Crystal; Space group; System; Method; Result
Ta3Bi7O18; C2/m, monoclinic; -; HSE06; theoretical smallest direct band-gap energy Eg,dir 3.68 eV
NaTl2CuI4; I-42m; no spin; r²SCAN+rVV10; "density 6.29 g/cm3; cohesive energy (E_coh) 2.71 eV per atom"
RbPbF3 (rubidium lead trifluoride); R3c, rhombohedral; -; r2SCAN; "electronic part of the relative permittivity (εel) 2.64; frequency of the lowest-lying optic mode at the zone centre 74 cm^-1; maximum phonon frequency ω_max at Γ (with NAC) 397 cm^-1; mean polar phonon frequency 145 cm^-1"
NaOH; Pmn21; -; r2SCAN; "largest squared coupling factor of the longitudinal thickness mode 23.9 %; maximum longitudinal piezoelectric strain coefficient 33.8 pC/N; maximum longitudinal piezoelectric stress coefficient 0.81 C/m2; largest g33 over all crystal orientations 385.0 mV m/N; hydrostatic piezoelectric strain constant 18.7 pC/N; largest shear piezoelectric strain constant 66.5 pC/N"
GaAlN2; Pmc21; -; HSE06; theoretical bandgap energy 4.38 eV
NbTiZr2Sb2; P-4m2, tetragonal; -; PBEsol; "density 7.78 g/cm3; DOS(EF) 0.63 per eV per atom"
CsCaHCl2; P4/mmm; -; r²SCAN+rVV10; net magnetic moment μ 0.00 μ_B/atom
ZrOsP; P-62m; -; PBEsol; square-wire resistivity ρ (w = 8 nm, T = 300 K) 80.2 uOhm cm
Pd2TlSe3; P-3m1, trigonal; element: Pd; r²SCAN, with a core hole; "average Pd 3d5/2 binding energy (core-hole method) 336.80 eV; ΔEB of Pd 3d5/2 (max − min over sites) 0.48 eV"
SrB2S4; Cc, monoclinic; -; HSE06; theoretical bandgap energy 3.31 eV
IrLaSi3; I4mm, tetragonal; -; LDA; formation energy per atom -0.91 eV per atom
ZrPoO4; C2/c, monoclinic; -; r2SCAN; formation energy per atom -2.37 eV per atom